Formula & Symmetry & System & Theory & Remark & Result \\
\hline
InScS$_{2}$ & P6$_{3}$/mmc, #194 & - & r2SCAN & - & hole effective mass in the heaviest direction 0.69 m_e; DOS effective mass m$_{d}$* for holes 0.41 m_e; splitting between the top two valence bands at the VBM 1.35 eV; minimum VB1–VB2 splitting over states near the VBM 1.25 eV; limited density-of-states mass m$_{de}$ for electrons 0.85 m_e \\
Al$_{3}$Pt$_{2}$Ti & Pn$\bar{3}$m, #224 & - & r2SCAN & - & net magnetization 0.29 μB/atom \\
YScAs2 & R-3m & - & r2SCAN & - & computed energy gap 0.00 eV \\
RhAlO$_{3}$ & R3c, #161 & temperature: 300, grain: 20 & Boltzmann equation in PET-MAD, on a structure that the potential relaxed and DFT didn't & - & κ$_{C}$/(κ$_{P}$ + κ$_{C}$) at 300 K (phonon BTE, ML potential) 1 %; four-phonon scattering fraction for heat-carrying phonons at 300 K (BTE, MLIP) 3 %; MFP below which phonons contribute 50% of κ$_{lat}$ at 300 K (ML potential, BTE) 92.8 nm; κ$_{l}$,avg (grain size 20 nm, 300 K, MLIP-BTE) 8.5 W/m·K \\
Pb$_{2}$SBr$_{2}$ & R$\bar{3}$m, #166 & - & r2SCAN+rVV10 with independent particles and r2SCAN+rVV10's gap, where absorption reaches 1 per μm & - & photon energy at which the absorption coefficient reaches 1 μm⁻¹ 2.41 eV \\
ScMoB4 & Cmmm & - & r2SCAN & - & mean atomic volume 9.9 A^3/atom \\
In$_{4}$RbBr$_{5}$ & P4/mmm, #123 & - & r2SCAN+rVV10 & - & calculated density 5.07 g cm⁻³; energy relative to the most stable decomposition products 49 meV/atom; cohesive energy E$_{c}$ 2.83 eV atom⁻¹ \\
TaIrSr$_{2}$O$_{6}$ & P2$_{1}$/c, #14 & - & r2SCAN & without LO-TO splitting & highest Γ-point phonon frequency 838 cm⁻¹ \\